Calculated properties

| Compound | Symmetry | System | Functional | Remark | Result |
|---|---|---|---|---|---|
| ordered AlP0.75Sb0.25 | No. 38 | -2.4% uniaxial strain along [100] | HSE06 | - | computed lowest direct bandgap 0.897 eV |
| aluminum thiophosphate | No. 82 | +1.5% biaxial strain in the (001) plane, other dimensions held | HSE06 | - | computed energy band gap 3.65 eV |
| LaPtGe3 | No. 107 | +1.5% uniaxial strain along [001] | WC | - | DOS within ~0.2 eV of EF 0.276 states/eV per atom |
| LaCu4Pd | No. 216 | on the lattice of LaPt4Pd | vdW-DF2 | - | DOS within ~0.2 eV of EF 0.748 states/eV per atom |
| Cd2In2O5 | No. 160 | - | PBEsol | without LO-TO splitting | ω_max(Γ) 582 cm⁻¹ |
| RbNaGe2H6 | Pm | - | PET-OMat-S (machine-learned potential) | doubtful: it relaxed to a cell whose proportions differ from the given one's by over 8% | bulk modulus K 9 GPa |
| NaAlPH | No. 186 | at 10 GPa | PBEsol | - | lowest q = 0 optical phonon frequency ν_opt (minus sign if imaginary) 118.2 cm⁻¹; mean clamped-ion dielectric constant 6.494; n_avg (long-wavelength limit, mean over directions) 2.548; double refraction (ne − no) -0.336 |
| NaO2Cl | C2/c | - | HSE06 | - | computed lowest direct bandgap 4.288 eV |
| ordered CuS0.5Te0.5 | No. 160 | - | PET-MAD-S 1.6 (machine-learned potential) | - | lowest q = 0 optical phonon frequency ν_opt (minus sign if imaginary) 38.18 cm⁻¹ |
| ordered Mg0.5Cd0.25Zn0.25O | No. 8 | - | r2SCAN | - | lowest q = 0 optical phonon frequency ν_opt (minus sign if imaginary) 74.32 cm⁻¹; mean clamped-ion dielectric constant 3.649; n_avg (long-wavelength limit, mean over directions) 1.910 |
| HfThCl8 | No. 119 | - | PBEsol | without LO-TO splitting | ω_max(Γ) 345 cm⁻¹ |
| LaCaAuAg | F-43m | on the lattice of SrCaAuAg | PBEsol | - | DOS within ~0.2 eV of EF 0.752 states/eV per atom; average band velocity magnitude at EF 4.438 10⁵ m/s; direction-averaged ωp 4.481 eV; mean ρ0 × λ over crystal directions 12.84 10⁻¹⁶ Ω m² |
| Ba2CuNiO4 | C2/m | - | evGW0@r2SCAN | - | computed energy band gap 2.23 eV |
| CdMg3S2Te2 | Pm | - | HISS | - | computed energy band gap 2.22 eV |
| Li2GaScO4 | No. 10 | - | r2SCAN+D3(BJ) | - | lowest q = 0 optical phonon frequency ν_opt (minus sign if imaginary) 128.6 cm⁻¹; mean clamped-ion dielectric constant 3.721; n_avg (long-wavelength limit, mean over directions) 1.929 |
| Cs2PoI6 | No. 87 | - | vdW-DF | - | formation energy per atom -1.32 eV/atom |